Calculated properties

Task: estimate the MACE-MPA-0 (machine-learned potential) result for MnCo3Pd (Imm2).
Answer: volume 12 Å³/atom

Task: estimate the HSE result for Ti3HfO (Pm-3m).
Answer: density of states within about 0.2 eV of the Fermi level 0.473 states/eV per atom, shear modulus (Hill average) 87.75 GPa, Young's modulus (Hill average) 221.2 GPa, elastic constant C11 229.4 GPa, elastic constant C12 115.8 GPa and elastic constant C44 117.4 GPa

Task: estimate the r²SCAN result for InAlCl6 (C2) (remark: doubtful: it includes the strain energy of another functional's geometry).
Answer: energy of formation -1.6 eV/atom

Q: What does PBEsol+D3 give for tetragonal Au₂InBi (P4/mmm) (-1.5% uniaxial strain along [100])?
A: The density of states within about 0.2 eV of the Fermi level is 0.439 states/eV per atom and the mean Fermi velocity is 9.825 10⁵ m/s.

Q: What does r²SCAN give for trigonal Ga₃B₃As₄Sb₂ (P3m1)?
A: The volume is 20 Å³/atom.

Task: estimate the SevenNet-0 (machine-learned potential) result for monoclinic CuAgSi₄Sb₆ (Cm) (remark: without LO-TO splitting).
Answer: top optical phonon 318 cm-1

Q: What does GGA-PBEsol give for rhombohedral KRuO₃ (R-3) (+3% biaxial strain in the (0001) plane)?
A: The energy relative to the unstrained cell is 21.71 meV/atom and the mean in-plane stress, positive in tension is 8.362 GPa.

Task: estimate the GGA-PBEsol result for GaBN2 (P3m1) (+1% biaxial strain in the (0001) plane).
Answer: volume 9 Å³/atom

Q: What does revTPSS give for Cd6Ag2Ga (P-3m1)?
A: The density of states within about 0.2 eV of the Fermi level is 0.291 states/eV per atom.

Task: estimate the LAK result for orthorhombic Pt₃Ni₂CuAl₆ (Cmmm).
Answer: density of states within about 0.4 eV of the Fermi level 0.341 states/eV per atom

Task: estimate the RS-DDH result for calcite-type gallium borate (on the lattice of IrBO3).
Answer: calculated band gap 6.2 eV

Q: What does DFT-LDA give for RuMn2Al3 (P4/mmm)?
A: The density of states within about 0.2 eV of the Fermi level is 0.800 states/eV per atom, the spin polarisation near the Fermi level is -65.47 % and the largest spin moment on one atom is 1.923 μB.